* one Ti atom on free-standing monolayer h-BN with a four-atom hole (one B and its three neighbours): r2SCAN+rVV10 (remark: this method missed its lab check; the top is a crossing of two electronic states) transition-state energy for penetration relative to the free atom -2.70 eV, E_f of the penetration transition state (μ_Ti = bulk Ti) 2.18 eV, energy change from an adatom on the pristine sheet to the transition state for crossing the sheet -1.86 eV